According to DFT (r2SCAN), the (11-20) surface plane of Ni4PdCo (space group P3m1) (film 7.6 angstroms in thickness) has a workfunction of 4.35 eV. At the hybrid DFT (HSE06) level, the (11-20) surface plane of PbMgF6 (space group R-3) (film 5.3 angstroms in thickness) shows a specific surface energy of 0.64 J m-2. According to DFT (r2SCAN), a neutral Sc-on-V antisite in ScVCr2O6 (space group R3) (40-atom cell) has a mean outward relaxation of the nearest neighbours around the defect of 0.061 Å and a displacement d_max of the most displaced host atom of 0.094 Å. At the hybrid DFT (HSE06) level, the (10-10) surface plane of Rh2Sr (space group P63/mmc) (film 14.0 angstroms in thickness) (remark: doubtful: it includes the strain energy of another functional's geometry) shows a specific surface energy of 1.06 J m-2. According to EAM (force field), the (110) surface plane of NiPt4Co2Fe3 (space group Pmm2) (film 8.6 angstroms in thickness) has a specific surface energy of 2.31 J m-2. At the PET-OMAD-S (machine-learned potential) level, ordered Mo1.5W0.5Ru5Cu (space group Imm2) shows a heat of formation of 0.01 eV per atom. According to hybrid DFT (HSE06), the (100) surface plane of Ga2InAs3 (space group C2) (film 6.1 angstroms in thickness) has a calculated smallest direct gap of 0.943 eV. At the DFT-PBEsol level, tungsten-site molybdenum in W2Ta3 (space group I4/mmm) (1 of 10 replaced) shows an electronic density of states near the Fermi level (within about 0.4 eV) of 0.894 states/eV per atom. According to DFT-PBEsol, K5RbAu2Br4 (space group C2) (remark: doubtful) has a hole conductivity effective mass (directional harmonic mean) of 2.632 m₀. According to hybrid DFT (HSE06), GaCoGe (space group P4/nmm) has an electronic density of states near the Fermi level (within about 0.2 eV) of 0.241 states/eV per atom, a spin polarization near the Fermi level of -3.05 % and a max. atomic spin moment ms of 0.941 Bohr magnetons. According to LC-ωPBE, aluminum-site zinc (site 1 of 2) in ordered In0.4Al0.6N (space group C2) (1 of 9 replaced) (remark: doubtful) has a calculated largest gap near EF of 5.335 eV. According to PET-OMat-S (machine-learned potential), the (100) surface plane of Bi2SnAu (space group Pmmn) (film 7.8 angstroms in thickness) has a specific surface energy of 0.35 J m-2. According to hybrid DFT (HSE06), the (100) surface plane of ReCs2FBr5 (space group I4mm) (film 14.9 angstroms in thickness) (remark: not the ground state) has an E_vac − E_CBM of 3.97 eV. According to HISS, the (010) surface plane of GaAuCa2 (space group Amm2) (film 8.2 angstroms in thickness) (remark: doubtful: it includes the strain energy of another functional's geometry) has a specific surface energy of 0.72 J m-2. At the DFT (r2SCAN) level, a neutral Sr vacancy in Ba5Sr4 (space group I4/mmm) (27-atom cell) shows a mean outward relaxation of the nearest neighbours around the defect of -0.003 Å and a displacement d_max of the most displaced host atom of 0.211 Å. At the DFT (r2SCAN) level, Cu4AgPt3 (space group Pmm2) shows an electronic density of states near the Fermi level (within about 0.4 eV) of 0.483 states/eV per atom, a Hill shear modulus of 49.44 GPa, a VRH-averaged elastic modulus E of 136.3 GPa, a ν_VRH of 0.378, a polycrystalline P-wave velocity of 4.200 km/s and a transverse elastic wave velocity in the polycrystal of 1.861 km/s.